Computed values

At the r²SCAN level, TaFeRuGa (space group #216) shows a Ta-projected mean phonon frequency of 152 cm-1, a Fe-projected mean phonon frequency of 234 cm-1, a Ru-projected mean phonon frequency of 211 cm-1 and a Ga-projected mean phonon frequency of 193 cm-1.